First-principles data

ScPt3Ga3 (R-3), (10-11) surface, 11.0 Å film; optPBE-vdW (remark: doubtful: it includes the strain energy of another functional's geometry); surface energy per unit area: 1.27 J m⁻²